Simulation summary

Q: What does GGA-PBEsol give for orthorhombic ZnSiN2 in Pna21 (-1.5% uniaxial strain along [100]) (remark: without LO-TO splitting)?
A: The ω_max(Γ) is 928 cm^-1.

Q: What does LAK give for hexagonal close-packed Mg (remark: without LO-TO splitting)?
A: The ω_max(Γ) is 271 cm^-1.
Measurements on it find a highest zone-centre phonon of 7.23 THz (hcp, 290 K, Γ3+ mode, from force-constant fit to measured phonon data).

Task: estimate the PET-OMAD-S (machine-learned potential) result for MgHgSe2 in P-4m2 (remark: without LO-TO splitting).
Answer: ω_max(Γ) 276 cm^-1

Q: What does rev-vdW-DF2 give for MnBr2 in P-3m1 (on the lattice of CoBr2) (remark: without LO-TO splitting)?
A: The ω_max(Γ) is 231 cm^-1.